Simulation summary

Formula & Space group & System & Theory & Wad on MgO(001) (r2SCAN) [J/m2] & r2SCAN ratio of work of adhesion on MgO(001) to work of cohesion \\
\hline
YRu2Si2 & I4/mmm & partner: MgO(001) & r2SCAN & 1.00 & 0.30 \\